Simulation summary

Crystal & Space group & Method & Remark & Energy of mixing from CuZn and CuPd in the Pm-3m structure [meV/atom] \\
\hline
cubic Cu2ZnPd & Fm-3m, cubic & DFT (PBEsol) & doubtful: the cell and its end members may not have kept one structure & -64.17 \\